Simulation summary

Formula	Symmetry	System	Functional	net moment change per monovacancy (ΔM_vac) [μB]
NiTh2S4	P21	neutral S vacancy	r2SCAN	0.00